Simulation summary

LaNiBi [P63/mmc], on the lattice of LaNiSb / r2SCAN / lowest optical phonon at the zone centre (negative if imaginary) -63.08 cm⁻¹
Nb1 Rh1 Zn1 [I4mm] / AM05 / density of states within about 0.2 eV of the Fermi level 0.689 states/eV per atom / mean Fermi velocity 2.865 10⁵ m/s